[r2SCAN+D4] BiSb [R-3m]: density = 7.92 g/cm³, energy above competing phases = 40 meV/atom, states at Fermi level = 0.15 per eV per atom; vs observed: density = 8.392 g/cm³ (284.15 K, specific gravity of Bi-Sb alloy)
[r²SCAN] ZnAl2B2ON4 [P21]: volume = 9.7 Å³/atom